First-principles data

Formula, Symmetry, Case, Functional, Surface energy γ [J m⁻²]
HgZnSe₂, P3m1, "(11-20) surface plane, t_film = 4.2 Å", GGA-PBE, 0.10